Simulation summary

1. clean Al(111) single-crystal surface, ordered monolayer of the alcohol C12H26O (R-OH → RO* + ½ H2, R = dodecyl), 3.63 × 10¹⁴ molecules/cm², 1 per cell: optB88-vdW on rev-vdW-DF2 geometries (remark: not checked against measurements; noisy by about 0.05 eV) work function Φ of the uncoated substrate 4.23 eV
2. reaction Ti(N(CH3)2)2Cl* → Ti(N(CH3)2)2* + Cl* on Si/Ti-terminated Ti5Si3(0001): harmonic transition-state theory on RPBE//rev-vdW-DF2 (remark: the program warned about an electronic state) lg(k_fwd/s⁻¹) at 200 °C 7.5, lg(k_fwd/s⁻¹) at 300 °C 8.4, lg(k_fwd/s⁻¹) at 400 °C 9.0, log10 of the backward rate constant in site⁻¹ s⁻¹ at 300 °C and unit coverages 6.6
3. reaction Ir(cod)(Cp)* → Ir(cyclo[CCH2CH2CHCHCH2CH2CH])(Cp)* + H* on Ir(111) precovered with 5.6 CO per nm², 1.61 nm² cell, cod: 1,5-cyclooctadiene: r2SCAN+rVV10//rev-vdW-DF2 (remark: the same calculation in rev-vdW-DF2 missed its lab check on clean surfaces' barriers) transition-state energy relative to the adsorbed reactant 0.67 eV, difference in gas-referenced transition-state energy between the covered and clean surfaces (covered − clean) 0.56 eV
4. MgZn7Se8 in F-43m, Gd on Zn's site, an ordered alloy, on the 4b site with 4 Se neighbours at a mean 2.47 Å: HSE06 + a hydrogenic model with r2SCAN's band mass (remark: the host's gap may be too narrow; this method missed its lab check; 4f levels left out) (+/0) donor level above the valence band 2.47 eV, (+/0) donor level below the conduction band 0.02 eV
5. substitutional Ag on the Ir site at the Σ3 (111)[1-10] symmetric tilt grain boundary of CsCl-type IrAl, energetically preferred site, 0.62 nm² of boundary area per solute atom: r²SCAN nearest Al neighbour distance from the Ag solute 2.53 Å, nearest Ir neighbour distance from the Ag solute 2.64 Å, Bader charge of solute Ag -1.04 e, Ag solute Voronoi volume 15.4 Å^3
6. ordered Hf0.5Zr0.5O2 in Pc, hydrogen-silicon pair (H_i–Si_Hf), polar orthorhombic phase, Hf and Zr in alternate (001) planes, charge 0, spin 1/2, about C1 symmetry, nucleus: H with 1 O at 1.00 Å, part of the defect, 1.89 Å from the atom with the most spin: HSE (remark: this charge is never the stable one) eigenvalue of A(¹H) closest to zero -40.4 MHz, median-magnitude eigenvalue of A(¹H) -41.7 MHz, largest-magnitude principal value of the ¹H hyperfine tensor 66.6 MHz
7. a free-standing (110) film of 6 cation layers cut from rutile (P42/mnm) TiO2, 2×1 cell, bare, doped with 1 La for Ti and 1 interstitial H per 38 Å² cell, dopants in the second cation layer: r2SCAN+rVV10 (remark: not checked against measurements) average bond-vector distortion on doping, cation layer 1 counted from the dopant side 0.42 Å, average bond-vector distortion on doping, cation layer 2 counted from the dopant side 0.50 Å, average bond-vector distortion on doping, cation layer 3 counted from the dopant side 0.07 Å, average bond-vector distortion on doping, cation layer 4 counted from the dopant side 0.04 Å, average bond-vector distortion on doping, cation layer 5 counted from the dopant side 0.02 Å, average bond-vector distortion on doping, cation layer 6 counted from the dopant side 0.01 Å
8. clean Pt(111) single-crystal surface, ordered monolayer of the phosphonic acid C11H26NO3P (R-PO(OH)2 → RPO3H* + ½ H2, R = 11-aminoundecyl), 5 × 10¹⁴ molecules/cm², 1 per cell: r2SCAN+rVV10 on rev-vdW-DF2 geometries (remark: not checked against measurements; includes a rearrangement of the surface) reaction energy per molecule relative to the uncoated surface and gas-phase molecules (negative = favorable) -2.03 eV